## SiGe9 in I-4m2, +0.8% uniaxial strain along [110]
DFT-r2SCAN results
calculated smallest direct gap: 0.599 eV

## monoclinic InKS in P2₁/m
DFT-HSE06 results
calculated smallest direct gap: 1.807 eV

## rhombohedral RhLuH₆ in R-3m
rSCAN results
calculated smallest direct gap: 2.247 eV

## tetragonal AlGaIn₂N₄ in P-42m, ε_biax = -3% in the (001) plane, all other strains zero
MS-B86bl results
calculated smallest direct gap: 1.012 eV

## trigonal Al₂SeS in P3m1, at the lattice parameters of Ga₂SeS
HSE06+D3 results
calculated smallest direct gap: 3.186 eV

## tetragonal Be₂SSe in I-42d, at 16 GPa
PBEsol+D3(BJ)-ATM results
calculated smallest direct gap: 2.325 eV

## rhombohedral MgB₂GeO₆ in R-3, (11-20) plane strained biaxially by +3%
r2SCAN+rVV10 results
calculated smallest direct gap: 5.085 eV

## rhombohedral WRb₃O₃F₃ in R3
HISS results
calculated smallest direct gap: 7.126 eV
shear modulus (Hill average): 13.60 GPa
Young's modulus (Hill average): 35.81 GPa
elastic constant C11: 55.89 GPa
elastic constant C12: 28.92 GPa
elastic constant C13: 24.32 GPa